Simulation summary

UCaBa2O6 (P21/c, #14)
functional: r2SCAN
atomic volume: 16 Å^3/atom